Computed values

low-cristobalite SiO2(101) (single-silanol coverage: 4.9 nm⁻²), band of the bend of CH bonded to two C and Ir (the 2nd highest in wavenumber of 8 such; 2 modes per cell) at the reacting site after the step O-H* + Ir(EtCp)(cod) → O-Ir(cod)* + EtCpH (cod = 1,5-cyclooctadiene), 1.6 nm² surface cell by rev-vdW-DF2 (remark: not checked against measurements; the product may have lower forms) => infrared intensity (per cell, field normal to the surface) 0.0 km/mol